Computed values

HSE06 predicts that NiPd5 (space group P-62m) has a lowest ω_opt(Γ) (< 0 if imaginary) of -255.4 cm⁻¹. SevenNet-0 (machine-learned potential) predicts that NbRh3In2 (space group P4/mmm) (remark: doubtful: it relaxed to a cell whose proportions differ from the given one's by over 8%) has a lowest ω_opt(Γ) (< 0 if imaginary) of 53.73 cm⁻¹. MACE-MPA-0 (machine-learned potential) predicts that Zr4C5 (space group I4/m) has a lowest ω_opt(Γ) (< 0 if imaginary) of 107.7 cm⁻¹. r2SCAN+D3(BJ)-ATM gives Si2CN4 (space group Aea2) (applied [001]–[100] shear of +0.75%) a lowest ω_opt(Γ) (< 0 if imaginary) of 95.98 cm⁻¹, a mean electronic dielectric constant ε∞ of 3.348 and a long-wavelength index of refraction (isotropic average) of 1.830. PET-OMat-S (machine-learned potential) gives Ta2W (space group C2/m) a lowest ω_opt(Γ) (< 0 if imaginary) of 106.7 cm⁻¹. PBEsol predicts that Pb2HfTiO6 (space group Imm2) has a lowest ω_opt(Γ) (< 0 if imaginary) of 25.42 cm⁻¹, a mean electronic dielectric constant ε∞ of 6.711 and a long-wavelength index of refraction (isotropic average) of 2.591. rev-vdW-DF2 predicts that Li2PbGeTe4 (space group I-42m) has a lowest ω_opt(Γ) (< 0 if imaginary) of -31.14 cm⁻¹. HSE06 gives CaLiBi (space group I4/mmm) a lowest ω_opt(Γ) (< 0 if imaginary) of 49.71 cm⁻¹. HSE06 gives Ag2CdSiS4 (space group Pmn21) (+1.6% biaxial strain in the (010) plane, other dimensions held) a lowest ω_opt(Γ) (< 0 if imaginary) of 36.88 cm⁻¹. rVV10 gives In2TeS4 (space group C2/m) (biaxially strained by -2.25% in the (001) plane) a lowest ω_opt(Γ) (< 0 if imaginary) of 15.77 cm⁻¹. PBEsol gives K2CaSnS4 (space group P2/m) a lowest ω_opt(Γ) (< 0 if imaginary) of 72.48 cm⁻¹. r2SCAN+D3(BJ) predicts that AgAuBr2Cl2 (space group P-1) has a lowest ω_opt(Γ) (< 0 if imaginary) of 26.63 cm⁻¹. r2SCAN gives Ni7Al (space group I4/mmm) a lowest ω_opt(Γ) (< 0 if imaginary) of 155.0 cm⁻¹. r2SCAN+D3(BJ) gives Ba2GeI6 (space group R-3m) a lowest ω_opt(Γ) (< 0 if imaginary) of -81.93 cm⁻¹. PBEsol predicts that Ti4Ru3Cu (space group Pmmm) has a lowest ω_opt(Γ) (< 0 if imaginary) of 70.89 cm⁻¹. PBEsol predicts that CaP (space group P-6m2) has a lowest ω_opt(Γ) (< 0 if imaginary) of 183.9 cm⁻¹, a κl,avg (300 K) of 7.518 W/m-K, a lattice contribution to the thermal conductivity normal to the c axis at room temperature of 8.126 W/m-K, a κL along the c axis at room temperature of 6.303 W/m-K and an average κL at room temperature (isotopically pure) of 7.647 W/m-K.